DFT results

TaNbMn4 [F-43m] was studied in PBEsol, where its density of electronic states g(E) within roughly 0.4 eV on either side of the Fermi level equals 1.437 states/eV per atom, its DOS spin polarization near EF equals 2.93 % and its largest atomic spin magnetic moment equals 0.427 μ_B.
Within PBEsol, Al4 As2 P1 Sb1 (11-20) [R3m, #160] (t_film = 10.2 Å) is found to have an electron affinity of 4.64 eV.
Within r²SCAN, rhombohedral antimony [R-3m, #166] is found to have a density of electronic states g(E) within roughly 0.4 eV on either side of the Fermi level of 0.176 states/eV per atom.
Experiment gives MnRh2Ge (Fm-3m) a saturation moment per atom of 1.07 μB (L21, spontaneous magnetisation at 4.2 or 5 K). L21 MnRh2Ge was studied in PBE, where its net spin moment equals 1.16 μB/atom.